First-principles data

Bi2Te2S on MoSe2
functional: r²SCAN+rVV10 with HSE06 band edges
remark: this method failed a lab check: barrier for holes
VBO (MoSe₂ relative to Bi₂Te₂S): -0.037 eV

bilayer with Bi₂Te₂Se on top of WSi₂N₄
functional: r²SCAN+rVV10 with HSE06 band edges
remark: this method failed a lab check: barrier for holes
VBO (WSi₂N₄ relative to Bi₂Te₂Se): -0.134 eV

PbBi2Te4 on GaTe
functional: r²SCAN+rVV10 with HSE06 band edges
remark: this method failed a lab check: barrier for holes
VBO (GaTe relative to PbBi₂Te₄): -0.180 eV

Bi2Te3 on SnS2
functional: r²SCAN+rVV10 with HSE06 band edges
remark: this method failed a lab check: barrier for holes
VBO (SnS₂ relative to Bi₂Te₃): -1.672 eV

bilayer with PtS₂ on top of PbI₂
functional: r²SCAN+rVV10 with HSE06 band edges
remark: this method failed a lab check: barrier for holes
VBO (PbI₂ relative to PtS₂): 0.103 eV

bilayer with MoₓW₁₋ₓTe₂ (x = 0.5) on top of BiOI
functional: r²SCAN+rVV10 with HSE06 band edges
remark: unreliable, as it has next to no gap; this method failed a lab check: barrier for holes
VBO (BiOI relative to Mo₀.₅W₀.₅Te₂): -1.877 eV

bilayer with PbI₂ on top of HfS₂
functional: r²SCAN+rVV10 with HSE06 band edges
remark: this method failed a lab check: barrier for holes
VBO (HfS₂ relative to PbI₂): -0.103 eV

BiITe on WS2
functional: r²SCAN+rVV10 with HSE06 band edges
remark: this method failed a lab check: barrier for holes
VBO (WS₂ relative to BiITe): -0.117 eV